RuAu5 [No. 12]
functional: PET-OMat-S (machine-learned potential)
lowest zone-centre optic mode frequency (negative when imaginary): 49.47 cm⁻¹

BaCa2Al [No. 63]
functional: MACE-MPA-0 (machine-learned potential)
remark: doubtful: it relaxed to a cell whose proportions differ from the given one's by over 8%
lowest zone-centre optic mode frequency (negative when imaginary): 47.04 cm⁻¹

CsNa2Bi [No. 225]
functional: r2SCAN
lowest zone-centre optic mode frequency (negative when imaginary): 55.97 cm⁻¹

SnGe2Si3N8 [No. 6]
functional: MACE-MPA-0 (machine-learned potential)
lowest zone-centre optic mode frequency (negative when imaginary): 92.92 cm⁻¹

Y3PdIn5 [No. 189]
functional: r2SCAN
lowest zone-centre optic mode frequency (negative when imaginary): 69.49 cm⁻¹

Mg2CuAlTe4 [No. 121]
functional: vdW-DF
lowest zone-centre optic mode frequency (negative when imaginary): 52.57 cm⁻¹

BaPbHgO2Br2 [No. 8]
functional: MACE-MPA-0+D3(BJ) (machine-learned potential)
lowest zone-centre optic mode frequency (negative when imaginary): 47.32 cm⁻¹

K3AlF6 [No. 148]
functional: SOGGA
lowest zone-centre optic mode frequency (negative when imaginary): 45.64 cm⁻¹
mean clamped-ion dielectric constant: 1.987
isotropically averaged refractive index n(λ → ∞): 1.409
double refraction (ne − no): -0.003
lab value: K3AlF6 (I41/a): refractive index = 1.377 (at 589 nm)

LaNi4Ge [No. 65]
functional: MACE-MPA-0 (machine-learned potential)
lowest zone-centre optic mode frequency (negative when imaginary): 90.80 cm⁻¹

Ti3Sn5 [No. 47]
functional: PET-OMat-S (machine-learned potential)
lowest zone-centre optic mode frequency (negative when imaginary): 52.40 cm⁻¹

CsCa2BiO5 [Immm]
functional: MACE-MPA-0 (machine-learned potential)
lowest zone-centre optic mode frequency (negative when imaginary): 66.79 cm⁻¹

Ta2PtAl3 [No. 166]
functional: HSE06
lowest zone-centre optic mode frequency (negative when imaginary): 91.98 cm⁻¹

Ir4Ru5Ni [No. 123]
functional: SevenNet-0 (machine-learned potential)
lowest zone-centre optic mode frequency (negative when imaginary): -70.30 cm⁻¹

RbK5As2 [No. 156]
functional: PBEsol
lowest zone-centre optic mode frequency (negative when imaginary): 44.03 cm⁻¹

MnFe5Ni6 [Cmmm]
functional: r2SCAN
lowest zone-centre optic mode frequency (negative when imaginary): 125.1 cm⁻¹

SrCu4Sn [F-43m]
functional: PET-OMAD-S (machine-learned potential)
lowest zone-centre optic mode frequency (negative when imaginary): 101.4 cm⁻¹